DFT results

a-InGaZnO$_{4}$ (cooling rate 270 K/ps), In atom (bonded to 5 O; to 6 O without the defect; 3.43 Å from the defect) at an O vacancy holding one H (charge -1; as H on metal; the missing O was bonded to 1 In, 1 Ga and 2 Zn; nearest metals Ga at 1.7 Å, Zn at 1.9 Å, In at 2.1 Å, Zn at 2.2 Å and Zn at 3.4 Å) / r²SCAN (remark: not checked against measurements; a learned potential made the glass; metals trap two of the electrons, and in HSE06 such forms are almost never as stable as charge +1; without the cell's charged background, about 0.2 eV higher per unit of positive charge; with the core hole its sign may differ) / initial-state In 1s binding-energy shift (relative to its element's mean in the defect-free film) -0.06 eV / initial-state In 1s binding-energy shift (relative to the same atom without the defect) -0.01 eV
am-In$_{2}$O$_{3}$, In atom (bonded to 6 O; 3.77 Å from the defect) at an O vacancy with one H 2.1 Å away (charge -1; as H on metal; the missing O was bonded to 3 In; the metals nearest to the vacant site are In at 1.6 Å, In at 1.8 Å, In at 2.1 Å, In at 3.6 Å and In at 3.8 Å) / r²SCAN (remark: not checked against measurements; a learned potential made the glass; it may ionize in a larger cell; metals trap two of the electrons, and in HSE06 such forms are almost never as stable as charge +1; without the cell's charged background, about 0.2 eV higher per unit of positive charge; with the core hole its sign may differ) / initial-state In 1s binding-energy shift (relative to its element's mean in the defect-free film) 0.07 eV / initial-state In 1s binding-energy shift (relative to the same atom without the defect) 0.02 eV
amorphous In-Zn oxide (In:Zn = 1:1), In atom (bonded to 5 O; 3.95 Å from the defect) at interstitial H (charge -1; as a hydroxyl; nearest metals Zn at 2.5 Å, In at 2.6 Å, In at 2.8 Å, Zn at 2.8 Å and In at 3.5 Å) / r²SCAN (remark: not checked against measurements; a learned potential made the glass; it may ionize in a larger cell; metals trap two of the electrons, and in HSE06 such forms are almost never as stable as charge +1; includes a lasting rearrangement of the glass; without the cell's charged background, about 0.2 eV higher per unit of positive charge; with the core hole its sign may differ) / initial-state In 1s binding-energy shift (relative to its element's mean in the defect-free film) -0.04 eV / initial-state In 1s binding-energy shift (relative to the same atom without the defect) 0.11 eV
amorphous In-Ga-Zn-O (In:Ga:Zn = 5:1:3), In atom (with a share of the trapped electrons; neighbours O at 2.11, 2.19, 2.20 and 2.22 Å; nearest metal In at 2.96 Å; 1.9 Å from the defect) at an O vacancy (charge 0; the missing O was bonded to 4 In; nearest metals In at 1.8 Å, In at 1.9 Å, In at 1.9 Å, In at 3.6 Å and In at 3.7 Å) / r²SCAN (remark: not checked against measurements; a learned potential made the glass; with the core hole its sign may differ) / initial-state In 1s binding-energy shift (relative to its element's mean in the defect-free film) 0.43 eV / initial-state In 1s binding-energy shift (relative to the same atom without the defect) 0.66 eV
amorphous In-Ga-Zn oxide (In:Ga:Zn = 3:1:1), In atom (bonded to 6 O; 3.18 Å from the defect) at interstitial H (charge -1; as H on metal; nearest metals Zn at 1.9 Å, In at 1.9 Å, In at 2.1 Å, In at 3.1 Å and In at 3.2 Å) / r²SCAN (remark: not checked against measurements; a learned potential made the glass; usually not the lowest form at this charge; includes a lasting rearrangement of the glass; without the cell's charged background, about 0.2 eV higher per unit of positive charge; with the core hole its sign may differ) / initial-state In 1s binding-energy shift (relative to its element's mean in the defect-free film) 0.00 eV / initial-state In 1s binding-energy shift (relative to the same atom without the defect) 0.22 eV
amorphous In-Ga-Zn oxide (In:Ga:Zn = 2:1:3), In atom (bonded to 6 O; 3.93 Å from the defect) at an O vacancy (charge 0; the missing O was bonded to 2 In and 1 Zn; nearest metals In at 2.0 Å, Zn at 2.3 Å, In at 2.6 Å, Zn at 2.6 Å and In at 3.0 Å) / r²SCAN (remark: not checked against measurements; a learned potential made the glass; it may ionize in a larger cell; with the core hole its sign may differ) / initial-state In 1s binding-energy shift (relative to its element's mean in the defect-free film) 0.16 eV / initial-state In 1s binding-energy shift (relative to the same atom without the defect) -0.03 eV
amorphous In-Ga-O with In:Ga = 3:1, In atom (bonded to 5 O; 3.54 Å from the defect) at interstitial H (charge -1; as a hydroxyl; nearest metals Ga at 2.4 Å, In at 2.4 Å, In at 2.5 Å, In at 2.7 Å and In at 3.5 Å) / r²SCAN (remark: not checked against measurements; a learned potential made the glass; metals trap two of the electrons, and in HSE06 such forms are almost never as stable as charge +1; includes a lasting rearrangement of the glass; without the cell's charged background, about 0.2 eV higher per unit of positive charge; with the core hole its sign may differ) / initial-state In 1s binding-energy shift (relative to its element's mean in the defect-free film) 0.04 eV / initial-state In 1s binding-energy shift (relative to the same atom without the defect) 0.07 eV
amorphous In-Ga-Zn-O (In:Ga:Zn = 3:1:2), In atom (bonded to 6 O; 3.59 Å from the defect) at interstitial H (charge -1; as H on metal; nearest metals In at 1.8 Å, Zn at 2.0 Å, Ga at 2.7 Å, In at 2.8 Å and Zn at 2.9 Å) / r²SCAN (remark: not checked against measurements; a learned potential made the glass; usually not the lowest form at this charge; includes a lasting rearrangement of the glass; without the cell's charged background, about 0.2 eV higher per unit of positive charge; with the core hole its sign may differ) / initial-state In 1s binding-energy shift (relative to its element's mean in the defect-free film) -0.41 eV / initial-state In 1s binding-energy shift (relative to the same atom without the defect) -0.34 eV